First-principles data

[r²SCAN+rVV10 on rescaled r²SCAN geometries] TaN (P-6m2), I trapped at a vacancy of Ta, I next to 6 N and 8 Ta (remark: not checked against measurements; the small cell strains the interstitial, raising its energy): binding energy of interstitial I to the vacancy (positive if they attract, without zero-point energy) = 10.78 eV, binding energy of interstitial I to the vacancy (positive if they attract, with zero-point energy from r2SCAN) = 10.80 eV
[RPBE on rescaled r²SCAN geometries] CoSi (#198), iodine trapped by the silicon vacancy, iodine with 7 Co and 6 Si in its coordination shell (remark: not checked against measurements; the small cell strains the interstitial, raising its energy): binding energy of interstitial I to the vacancy (positive if they attract, without zero-point energy) = 7.52 eV, binding energy of interstitial I to the vacancy (positive if they attract, with zero-point energy from r2SCAN) = 7.52 eV